At the r2SCAN+rVV10 level, rhombohedral Ti$_{4}$IrNi$_{3}$ (#166) shows a ΔH$_{f}$ of -0.52 eV/atom. According to HSE06+D3(BJ), rhombohedral Sc$_{2}$S$_{2}$Se (#166) has a ΔH$_{f}$ of -2.13 eV/atom. At the HSE06 level, tetragonal Pb$_{2}$CaNBi (#123) (remark: doubtful: it includes the strain energy of another functional's geometry) shows a ΔH$_{f}$ of -0.08 eV/atom. According to OFR2, MgAu5 (P-62m) has a ΔH$_{f}$ of -0.25 eV/atom.